Al1 Lu4 N1 O8 Si1 (P2_1/c) by GGA-PBEsol -> bulk modulus B 150 GPa
Ge1 Mg2 Se4 (Fd-3m) by SevenNet-0 (machine-learned potential) -> bulk modulus B 61 GPa
CrFe2S4 (Cm) by MACE-MPA-0 (machine-learned potential) -> bulk modulus B 66 GPa
ordered Cd0.5Hg0.5S0.25Se0.75 (P3m1) by Stillinger-Weber (force field) -> bulk modulus B 56 GPa
FePdPtAu5 (Pmm2) by EAM (force field) (remark: not the ground state) -> bulk modulus B 182 GPa
Cd2HgSe3 (P3m1) by r²SCAN -> bulk modulus B 51 GPa
GeBiSe3 (R-3) by PET-OMAD-S+D3(BJ) (machine-learned potential) -> bulk modulus B 37 GPa
ordered Y4FeIn0.5Ga2.5 (I4/mmm) by GGA-PBEsol -> bulk modulus B 71 GPa
Ga1 Ge1 Na1 Se4 (I-4) by GGA-PBEsol -> bulk modulus B 21 GPa
C4 Mo1 Nb2 Ta1 (P1), P1-type ordering by GGA-PBEsol -> bulk modulus B 327 GPa
Ni1 Ru3 W2 (Cm) by MACE-MPA-0 (machine-learned potential) -> bulk modulus B 254 GPa
K5AuAs2 (R-3m) by HSE -> bulk modulus B 20 GPa
Ta4 V3 (P6/mmm) by r²SCAN -> bulk modulus B 203 GPa
C6H11NO5 (P1) by SevenNet-l3i5+D3(BJ) (machine-learned potential) -> bulk modulus B 18 GPa
V3CuN (Pm-3m), on the lattice of Co3CuN by r²SCAN -> bulk modulus B 374 GPa
BaAuP (I-4m2) by r²SCAN -> bulk modulus B 62 GPa
Ba1 Ir1 K2 O5 (Immm) by MACE-MPA-0 (machine-learned potential) -> bulk modulus B 59 GPa
ordered Ga0.6Al0.4P0.8Sb0.2 (Imm2) by GGA-PBEsol -> bulk modulus B 77 GPa
Pt2ZrTeSe5 (Cm) by MACE-MPA-0 (machine-learned potential) -> bulk modulus B 22 GPa
MgLa2Te4 (R-3m) by rev-vdW-DF2 -> bulk modulus B 26 GPa
N6 S2 Te1 Zr6 (P-31m) by GGA-PBEsol -> bulk modulus B 160 GPa
Al2 Mg3 O6 (R3m) by SevenNet-l3i5 (machine-learned potential) -> bulk modulus B 155 GPa
CaHfO3 (R-3) by r²SCAN -> bulk modulus B 145 GPa
Mn1 O4 Zn3 (Pmmm) by r²SCAN -> bulk modulus B 185 GPa